First-principles data

| Formula | Symmetry | Theory | Average Sr Bader charge [e] | Average In Bader charge [e] | Average Al Bader charge [e] |
|---|---|---|---|---|---|
| Sr2In2Al | C2/m | DFT (r2SCAN) | 1.31 | -1.24 | -0.15 |